Calculated properties

Formula & Space group & Method & Calculated widest gap in the density of states around EF [eV] & Calculated HOMO-LUMO gap [eV] \\
\hline
monoclinic SnSi3O8 & C2/m, monoclinic & HSE06@PBE & 5.020 & 5.020 \\